Calculated properties

A Ga atom (neighbours O at 1.81, 1.83 and 1.84 Å; H at 1.65 Å; nearest metal Zn at 2.91 Å; 1.65 Å from the defect) at an O vacancy holding one H (charge -1; as H on metal; the missing O was bonded to 1 In, 1 Ga and 2 Zn; nearest metals Zn at 2.0 Å, Ga at 2.0 Å, In at 2.1 Å, Zn at 2.3 Å and Zn at 3.4 Å) in amorphous In-Ga-Zn oxide (In:Ga:Zn = 1:1:2) was studied in LAK on r2SCAN geometries (remark: such values missed their lab check; a learned potential made the glass; it may ionize in a larger cell; metals trap two of the electrons, and in HSE06 such forms are almost never as stable as charge +1; the sign means little, as η is near 1), where its ⁷¹Ga quadrupolar coupling constant C_Q equals -13.0 MHz and its quadrupolar asymmetry parameter η_Q equals 0.98.

(2,4-dimethylpentadienyl)(ethylcyclopentadienyl)ruthenium adsorbed on bare TiN(100) slab (A = 1.16 nm² per cell) was studied in rev-vdW-DF2//r2SCAN+rVV10 (remark: not checked against measurements), where its E_ads of the molecule (negative = bound) equals -0.95 eV.

A Si atom (bonded to 2 H and 2 Cl, and to O of the surface) of intact adsorbed SiH2Cl2 on amorphous InGaZnO4 with 6.9 OH per nm² (coverage 0.86 per nm²) was studied in PBEsol ΔSCF on r2SCAN+rVV10 geometries (remark: its lab check passed, but had no case like this; one small patch, and a learned potential made the glass; the surface is metastable, as it has a lower form; at best metastable, as a reacted form is lower), where its Si 2p3/2 binding energy (referenced to the vacuum level of the adsorbate-free surface, calibrated to one measured line) equals 106.88 eV.

Substitutional S solute on the N site at the (0001) growth fault (I1) in GaN (P6_3mc) (net charge +1 e) was studied in PBEsol on r2SCAN geometries (remark: not checked against measurements), where its dopant segregation energy at the site closest to the fault plane, taken from the side of the polar fault with the lower dopant energy, negative values meaning segregation is favored equals 0.035 eV and its dopant segregation energy at the most favorable site near the fault, taken from the side of the polar fault with the lower dopant energy, negative values meaning segregation is favored equals -0.012 eV.

the formation of 2 NH2* from N2H4* on Rh(111) at a precoverage of 2.0 CH2CHCH2 nm⁻² (in-plane cell area 1.01 nm²) was studied in rev-vdW-DF2 (remark: not checked against measurements), where its reaction energy at infinite separation of the adsorbed species equals -1.48 eV.

The band of the Si-Ge stretch of GeH3 bonded to Si (mixed with the motion of the slab's own bonds; 2 modes per cell) at the reacting site after the step Ge2H6(g) → GeH3* + GeH3* (at the two atoms of one dimer (bare Si and bare Si)) on otherwise H-terminated Si(001)-2×1 (in-plane cell area of 2.4 nm²) was studied in PBEsol (remark: not checked against measurements; the product may have lower forms; less sure, as it couples to atoms that were held), where its per-cell infrared absorption intensity for light polarized normal to the surface equals 0.0 km/mol.

Within PBE0-D3(BJ) on r2SCAN+rVV10 geometries, the reaction Si-H + NH3 → Si-NH2 + H2 of one molecule with one Si-H bond in amorphous SiCN:H with a hydrogen content of 39 at.% (simulation cell Si36N22C28H54) (one typical 1.47 Å Si–H bond, bonded neighbours: 1 H and 3 N for the target Si, 1 Si for the outgoing H) (remark: the glass is a bond-switching model) is found to have a theoretical E_g(Γ) before the molecule arrives of 5.49 eV, a theoretical Γ-point band gap of the supercell in the pre-reaction complex of 5.45 eV, a theoretical E_g(Γ) at the transition state of 5.48 eV and a theoretical Γ–Γ gap of the periodic cell in the product configuration of 5.41 eV.

the oxidation of the Si–Si bond in the silicon cluster model SiH2(OH)-SiH2OH by HO2⁻ in aqueous solution (3 additional explicit water molecules, 1 M etchant, stepwise oxidation) was studied in PBE0-D3(BJ)/SMD//B3LYP-D4 (remark: this method missed its lab check; the change with temperature is unreliable), where its base-10 logarithm of the per-bond Eyring rate in s⁻¹ at 80 °C and an etchant concentration of 1 mol L⁻¹ equals 7.7.